* rhombohedral Al$_3$Ni$_2$ intermetallic (space group R$\bar{3}$m, no. 166), +1% uniaxial strain along [0001]: DFT-PBE average lateral strain -0.349 %
* orthorhombic CdZn$_3$O$_4$ (cadmium zinc oxide) (space group Amm2, no. 38), +1.5% biaxial strain in the (001) plane: DFT-PBE atomic volume 13.6 Å³ per atom